Computed values

crystal & space group & case & method & remark & result & observed \\
\hline
copper(II) tantalate (CuTa$_2$O$_6$) & Imm2 & (100) surface plane, 5.7 Å film & r2SCAN & - & valence band maximum below the vacuum level 6.67 eV & - \\
Sr$_2$NbSbO$_7$ & Cm & - & LAK & doubtful: it includes the strain energy of another functional's geometry & heat of formation -2.77 eV/atom & - \\
SnSi7Ge8 & Pmm2 & neutral Si vacancy (site 3 of 5), 32-atom cell, from the pure elements & MACE-MPA-0 (machine-learned potential) & - & formation enthalpy 1.75 eV & - \\
Li2ZnGeS4 & Pc, no. 7 & - & HSE06 & - & calculated maximum gap around the Fermi energy 3.909 eV; calculated E$_{LUMO}$ − E$_{HOMO}$ 3.909 eV & band gap 3.49 eV (β, monoclinic) \\
Sn6B3O9BrCl2 & R3 & - & LAK & - & heat of formation -1.85 eV/atom & - \\
matlockite-type gadolinium oxychloride & - & $\mathrm{Br_{Cl}}$, 1 in 8 & PBEsol & - & a-axis length 3.900 Å; length of lattice vector c 6.743 Å; doped-site bond distance d$_{avg}$, averaged over the 18 nearest neighbours 3.376 Å; relative change in mean atomic volume 1.461 % & - \\
Y2Pt6Al & C2/m & (001) surface, 18.0 Å film & PET-MAD-S 1.6 (machine-learned potential) & - & surface energy γ 0.99 J/m2 & - \\
rubidium cobalt nickel sulfide (Rb$_2$Co$_2$NiS$_4$) & Fmmm & neutral $\mathrm{V_{Co}}$, 36-atom cell & PBEsol & - & M$_{tot}$ per cell 9 μB; maximum local spin moment 1.110 μB & - \\
intermetallic Sr$_2$Ca$_6$Ir & Fm-3m & $\mathrm{Pd_{Ir}}$, 1 in 4 & r2SCAN & - & a-axis length 11.44 Å; doped-site bond distance d$_{avg}$, averaged over the 6 nearest neighbours 2.849 Å; relative change in mean atomic volume 0.165 % & - \\
(100) intermetallic V$_6$Mo surface & C2/m & 4.4 Å film & PET-MAD-S 1.6 (machine-learned potential) & - & surface energy γ 3.15 J/m2 & - \\
platinum indium fluoride (PtInF$_6$) & P-1 & neutral $\mathrm{V_{F}}$ (site 2 of 3), 32-atom cell, from the pure elements & r2SCAN+D3(BJ) & - & formation enthalpy 2.39 eV & - \\
intermetallic Nb$_2$Fe & I4/mmm & - & MEAM (force field) & - & elastic stiffness constant C$_{44}$ 47.12 GPa; ν (Hill average) 0.372; v$_L$ (polycrystal) 5.342 km s⁻¹; S-wave velocity of the polycrystalline material 2.415 km s⁻¹; Debye temperature Θ$_D$ from the average sound velocity 323.9 K & - \\